Simulation summary

Crystal & Case & Functional & Remark & Quadrupole coupling C_Q of ¹⁷O [MHz] & Field-gradient asymmetry η \\
\hline
a-InGaZnO₄ cooled at a rate of 3 × 10¹² K/s & O atom (neighbours Ga at 1.97 Å (which has 5 O), Zn at 2.01 Å (4 O), Zn at 2.09 Å (4 O), In at 2.25 Å (5 O); 2.48 Å from the defect) at an O vacancy holding one H (charge +1; as H on metal; the missing O was bonded to 1 In, 1 Ga and 2 Zn; nearest metals Zn at 1.7 Å, Zn at 1.8 Å, Ga at 2.1 Å, In at 3.0 Å and Zn at 3.2 Å) & LAK on r2SCAN geometries & such values missed their lab check; a learned potential made the glass; includes a lasting rearrangement of the glass & -3.23 & 0.82 \\